Simulation summary

* amorphous SiO2 surface bearing 4.1 OH groups per nm², reaction iPrOH → OiPr* + H* (by O-H scission, opening one of the surface's Si-O bonds; iPrOH = isopropanol), slab cell with a surface area of 1.45 nm²: ωB97M-V//r2SCAN+rVV10 with a CCSD(T) cluster correction (remark: r2SCAN+rVV10 missed its lab check on barriers; a higher saddle may lie on the way; a lower path may exist; one patch of a glass that a learned potential made; the slab has a lower form) transition-state energy relative to the separated reactants 0.49 eV
* clean ruthenium (0001) surface, reaction AlMe2(OiPr) → AlMe(OiPr)* + Me* (AlMe2(OiPr) = isopropoxodimethylaluminium) at a full inhibitor layer of bis(dimethylamino)dimethylsilane (bound by SiMe2(NMe2)2 → SiC6H17N2* + ½ H2; 1.9 per nm²), less one molecule per cell,, slab cell with a surface area of 1.57 nm²: rev-vdW-DF2//r2SCAN+rVV10 (remark: not checked against measurements; from a constrained structure, not a true saddle) transition-state energy relative to the separated reactants -1.92 eV, ETS − EIS, with the adsorbed state as initial state (IS) 0.02 eV
* amorphous Al2O3 with 7.2 OH per nm², reaction O-H* + GeCl4 → O-GeCl3* + HCl, 1.11 nm² cell: HSE06-D3(BJ)//r2SCAN+rVV10 (remark: r2SCAN+rVV10 missed its lab check on barriers; one patch of a glass that a learned potential made; the slab has a lower form) transition-state energy relative to the separated reactants -0.69 eV
* bare W(110), reaction Ru(EtCp)2 → C14H17Ru* + H* (by C-H scission; Ru(EtCp)2 = bis(ethylcyclopentadienyl)ruthenium) at a full inhibitor layer of acetic acid (bound by AcOH → C2H3O2* + ½ H2; 7.4 per nm²), less one molecule per cell,, 1.48 nm² cell: r2SCAN+rVV10 (remark: not checked against measurements) transition-state energy relative to the separated reactants 1.27 eV, ETS − EIS, with the adsorbed state as initial state (IS) 1.73 eV, TS energy on the inhibited surface relative to that on the uninhibited surface, each at its best site 5.30 eV, energy of the adsorbed products relative to the separated reactants 0.89 eV
* amorphous Si3N4 film surface with NH2 and NH site densities of 4.3 and 4.3 nm⁻², respectively, reaction N-H* + Ru(EtCp)2 → N-Ru(EtCp)* + EtCpH (Ru(EtCp)2 = bis(ethylcyclopentadienyl)ruthenium) at a full inhibitor layer of butylamine (bound by BuNH2 → C4H11N*; 1.7 per nm²), less one molecule per cell,, slab cell with a surface area of 1.16 nm²: rev-vdW-DF2//r2SCAN+rVV10 (remark: not checked against measurements; an unconfirmed saddle; its edge-sharing tetrahedra may be unusually reactive; one patch of a glass that a learned potential made; the slab has a lower form) transition-state energy relative to the separated reactants 1.69 eV, ETS − EIS, with the adsorbed state as initial state (IS) 2.63 eV, TS energy on the inhibited surface relative to that on the uninhibited surface, each at its best site 0.07 eV